HfO₂ (Pca2₁, no. 29), Si–H complex (Si_Hf–Hᵢ), in its lowest form at each charge
functional: DFT-HSE06
remark: not checked against measurements
minimum eigenvalue of the elastic dipole tensor P(q = +1), electron chemical potential at the VBM (positive for a defect that expands the host): -14.0 eV
middle eigenvalue of the elastic dipole tensor, charge state +1, E_F at the valence band maximum (positive for lattice expansion): -3.5 eV
P_max(q = +1, E_F = E_VBM), largest eigenvalue of the elastic dipole tensor (positive = expansion): 10.7 eV

a (001) superlattice of anatase TiO2 and ZrO2, 1 and 1 cation planes in turn, stress-free, space group C2, the ideal anatase cell's axes a ≤ b
functional: PBEsol on r2SCAN+rVV10 geometries
remark: this method missed its lab check
aa component of the electronic dielectric tensor: 5.40
high-frequency relative permittivity ε_∞ in the b direction: 5.40
ε^∞_cc: 5.03